{"compound": "Ta3NbMo2", "space_group": "P4/mmm", "system": "neutral Mo vacancy, 24-atom cell, from the pure elements", "method": "DFT (PBEsol)", "formation enthalpy [eV]": 3.35}
{"compound": "MgZnSeTe", "space_group": "R3m", "system": "neutral Se-on-Te antisite, 28-atom supercell, elemental reference states", "method": "PET-OMat-S (machine-learned potential)", "formation enthalpy [eV]": -0.84}
{"compound": "In3Ga3Al2As8", "space_group": "R3m", "system": "neutral As vacancy (site 4 of 8), 64-atom supercell, elemental reference states", "method": "r2SCAN+D3(BJ)-ATM", "remark": "doubtful", "formation enthalpy [eV]": 2.54}
{"compound": "Mg2CdZn5O8", "space_group": "P3m1", "system": "neutral Zn self-interstitial, 48-atom supercell, elemental reference states", "method": "PBEsol+D3(BJ)", "remark": "doubtful: it includes the strain energy of another functional's geometry", "formation enthalpy [eV]": 1.08}
{"compound": "Mo3ReS5Se3", "space_group": "Cm", "system": "neutral S vacancy (site 1 of 5), 24-atom supercell, elemental reference states", "method": "r2SCAN meta-GGA", "remark": "doubtful: it includes the strain energy of another functional's geometry", "formation enthalpy [eV]": 3.14}
{"compound": "CaAg2Si2", "space_group": "I4/mmm", "system": "neutral Ca vacancy, 25-atom supercell, elemental reference states", "method": "HSE06 hybrid DFT", "remark": "doubtful: it includes the strain energy of another functional's geometry", "formation enthalpy [eV]": 3.91}
{"compound": "FeAgCuO4", "space_group": "Imma", "system": "neutral Ag vacancy, 28-atom cell, from the pure elements", "method": "DFT (PBEsol)", "formation enthalpy [eV]": 0.73}
{"compound": "Zr3Ru4Ga", "space_group": "R-3m", "system": "neutral Ga-on-Ru antisite (14-fold site), 32-atom supercell, elemental reference states", "method": "HSE06 hybrid DFT", "remark": "doubtful: it includes the strain energy of another functional's geometry", "formation enthalpy [eV]": 0.73}
{"compound": "BaCaMg", "space_group": "I4mm", "system": "neutral Ca vacancy, 27-atom supercell, elemental reference states", "method": "r2SCAN meta-GGA", "formation enthalpy [eV]": 1.17}
{"compound": "SrCa11", "space_group": "P4/mmm", "system": "neutral Ca vacancy (site 2 of 5), Sr-rich limit, 24-atom supercell", "method": "DFT (PBEsol)", "formation enthalpy [eV]": 1.21}
{"compound": "BaIrPtO6", "space_group": "P312", "system": "neutral O vacancy, 27-atom cell, from the pure elements", "method": "OFR2", "remark": "doubtful: it includes the strain energy of another functional's geometry", "formation enthalpy [eV]": 2.43}
{"compound": "Ag6Zn6Sn", "space_group": "C2/m", "system": "neutral Ag vacancy (site 1 of 3), 26-atom cell, from the pure elements", "method": "PET-OMat-S (machine-learned potential)", "formation enthalpy [eV]": 0.52}